DFT results

Compound & Space group & Case & Functional & Mean radial displacement of the defect's first coordination shell (positive outward) [Å] & Maximum atomic displacement in the host lattice [Å] \\
\hline
Mn$_3$Pd$_{12}$Sb & P4/mmm & neutral Pd vacancy defect (site 1 of 5), 32-atom cell & DFT (PBEsol) & -0.045 & 0.072 \\